Computed values

Compound & Space group & Functional & Net moment [μB/atom] \\
\hline
Cd3TeSe2 & Imm2 & r²SCAN & 0.00 \\